According to r²SCAN, an O atom (bonded to 2 In and 2 Zn; 3.28 Å from the defect) at interstitial H (charge +1; as a hydroxyl; nearest metals In at 2.6 Å, In at 2.7 Å, In at 2.7 Å, Zn at 2.9 Å and Ga at 3.0 Å) in amorphous indium gallium zinc oxide with an atomic ratio of In:Ga:Zn = 3:1:2 (remark: not checked against measurements; a learned potential made the glass; the structure isn't a minimum in HSE06; without the cell's charged background, about 0.2 eV higher per unit of positive charge; with the core hole its sign may differ) has an initial-state O 1s binding-energy shift (relative to its element's mean in the defect-free film) of 0.31 eV and an initial-state O 1s binding-energy shift (relative to the same atom without the defect) of -0.05 eV.

At the HSE06-D3(BJ)//r2SCAN+rVV10 level, the reaction O-H* + AlMe2(OiPr) → O-AlMe(OiPr)* + CH4 (first ligand exchange) on amorphous InGaZnO4 with 6.9 OH per nm² (1.16 nm² cell) (remark: one patch of a glass that a learned potential made) shows a theoretical gap of the thin slab with its surface states (before the step) of 3.01 eV, a highest occupied level of the slab (before the step, relative to vacuum) of -6.69 eV, a lowest unoccupied level of the slab (before the step, relative to vacuum) of -3.68 eV, a theoretical gap of the thin slab with its surface states (after the step, with any gaseous product gone) of 2.94 eV, a highest occupied level of the slab (after the step, with any gaseous product gone, relative to vacuum) of -6.57 eV and a lowest unoccupied level of the slab (after the step, with any gaseous product gone, relative to vacuum) of -3.63 eV.

At the RPBE//rev-vdW-DF2 level, conversion of surface-bound cyclo[C(CHCH2)CHCHCHCH] to cyclo[C(CHCH)CHCHCHCH] by O adatoms, with OH* as co-product, on Ni(111) (remark: not checked against measurements) shows a reaction energy (each species adsorbed separately) of 0.27 eV.

At the HSE06 level, a Ti-for-Sn substitution in rutile tin dioxide (charge +1, spin 1/2, about C2v symmetry, nucleus: O with 2 Sn at 2.20 Å and 1 Ti at 2.21 Å, with the most spin) shows an isotropic ¹⁷O hyperfine coupling a of -51.9 MHz, an axial ¹⁷O hyperfine coupling b (A∥ = a + 2b) of -130 MHz, a quadrupole coupling eQVzz/h of ¹⁷O of -13.2 MHz, a field-gradient asymmetry η of 0.01, a net spin on the atom (in its Voronoi cell) of 0.889 electrons and a net s spin on the atom (in its PAW sphere) of 0.013 electrons.

According to rev-vdW-DF2//r2SCAN+rVV10, the reaction [C2H5O]* + Hf(NMe2)4 → NMe2* + [C2H5O]Hf(NMe2)3 (Hf(NMe2)4 = tetrakis(dimethylamido)hafnium) at a full inhibitor layer of ethanol (bound by EtOH + OH* → C2H5O* + H2O; 3.4 per nm²), less one molecule per cell, on amorphous MoO3, OH coverage 4.1 nm⁻² (native MoOx model) (1.46 nm² cell) (remark: not checked against measurements; a higher saddle may lie on the way; a structure isn't fully relaxed; from a constrained structure, not a true saddle; its electronic state is in doubt; one patch of a glass that a learned potential made) has an activation barrier (from the adsorbed state) of 0.31 eV.

At the r2SCAN-D4//ωB97X-D3(BJ) level, the gas-phase dissociation SnF(OH)3 → Sn(OH)3 + F (remark: not checked against measurements) shows a bond dissociation energy at 0 K of 4.70 eV.

According to r2SCAN+rVV10, interstitial B in 2H-MoS2 (space group P63/mmc) (remark: this charge state isn't settled) has a distance from the B atom to its nearest neighbour, S (charge -3) of 1.74 Å.

At the ωB97M-V with measured sublimation enthalpies level, the reaction Ru(CH2CHCHCH2)(PhEt)(g) + 11/3 O3(g) → Ru(s) + PhEt(g) + 4 CO2(g) + 3 H2O(g) (PhEt: ethylbenzene) (remark: this method missed its lab check) shows a reaction enthalpy at 298 K of -32.51 eV.

According to r2SCAN+rVV10//rev-vdW-DF2, CH3C(CH)N adsorbed on the Al-terminated Al3Ta(110) surface (remark: the same calculation in rev-vdW-DF2 missed its lab check) has a formation energy (against CH4(g), NH3(g) and H2(g)) of 3.01 eV.

At the HSE06 level, a Hf atom (bonded to 5 O at 1.91 to 2.16 Å; 1.8 Å into the amorphous HfO2 from the SiO2/HfO2 interface nearest the channel's lower face) in a stack of HfO2/SiO2 on Si(110) (remark: one small model of the interface) shows an intrinsic-atomic-orbital (IAO) charge of Hf (ground state) of 1.69 e.

According to r2SCAN-D4//ωB97X-D3(BJ), the gas-phase ion-pair formation e⁻ + Ru(CO)2(PH3) → Ru(CO)(PH3)⁻ + CO⁺ + e⁻ (remark: not checked against measurements) has a thermochemical threshold energy at 0 K of 14.88 eV.

According to a collision-limit estimate on ωB97M(2)//PBE0-D3(BJ), the gas-phase reaction MoI5 → MoI4 + I (remark: not checked against measurements) has a log10 of an upper bound on the high-pressure rate constant in s⁻¹ (200 °C) of 7.1, a log10 of an upper bound on the high-pressure rate constant in s⁻¹ (300 °C) of 8.7 and a log10 of an upper bound on the high-pressure rate constant in s⁻¹ (400 °C) of 9.8.

At the r2SCAN+rVV10 level, the etch step (*O)3SiF + HF(g) + HF(g) → (*O)2SiF2 + *OH + HF(g) (HF breaking the Si-O back bond, with a second HF as the proton's relay) on amorphous SiO2 with 1.4 free OH per nm² (at the Si that starts bonded to F at 1.58, O at 1.63, O at 1.63 and O at 1.65 Å, whose 1.65 Å bond breaks, 1.45 nm² cell) (remark: a lower adsorbed state, with the proton already passed, may exist; one patch of a glass that a learned potential made; one site of one small amorphous model; the surface is metastable, as it has a lower form) shows a zero-point correction to the co-adsorption energy of both molecules before reaction of 0.17 eV.

According to r2SCAN+rVV10, one Kr atom in organosilicate glass (SiCOH) with one methyl group to three Si (modelled as Si30C10O55H30) (at one cell's lowest site, centred 2.62 Å from the nearest atom of the undisturbed glass, closest contact Kr to H 2.92 Å) (remark: not checked against measurements; the glass is a bond-switching model) has a solution energy (from the free gas, negative if bound) of -0.22 eV and a zero-point correction to the solution energy of 0.01 eV.

According to r²SCAN, a free-standing 0.76 nm thick (110) film of Cu (space group Fm-3m) (6 atomic layers, with 5.5 O atoms/nm² adsorbed in an ordered layer on the top face, 300 K, current along [001]) (remark: not checked against measurements) has a ballistic conductance per width of 6.30 G₀/nm, a ballistic conductance per cross-sectional area of 0.643 ×10¹⁵ S/m², a ratio to the bulk's ballistic conductance per area of 0.581, a ratio to the bulk's conductivity (at the same constant relaxation time) of 0.284 and a ratio to the clean film's ballistic conductance (along the same crystal direction) of 0.612.

At the harmonic transition-state theory on r2SCAN+rVV10//rev-vdW-DF2 level, the step in which adsorbed Al(C2H5)3Br and adsorbed TiBr3 react to give adsorbed Al(C2H5)2Br and adsorbed Ti(C2H5)Br3 on Al-terminated Al3Ti(110) (remark: the same calculation in rev-vdW-DF2 missed its lab check on barriers; may include the slab's own magnetism; the program warned about an electronic state; the barrier may be too low, as DFT didn't follow the whole path; a reactant or product has no intact minimum) shows a log10 of the forward rate constant in s⁻¹ (200 °C, per site at unit coverages) of 5.8, a log10 of the forward rate constant in s⁻¹ (300 °C, per site at unit coverages) of 6.9 and a log10 of the forward rate constant in s⁻¹ (400 °C, per site at unit coverages) of 7.6.